Computed values

[BLYP] RbCsSb₂O₆ in No. 225: E_mix (ref. CsSbO₃ and RbSbO₃, both Pm-3m) = 7.175 meV/atom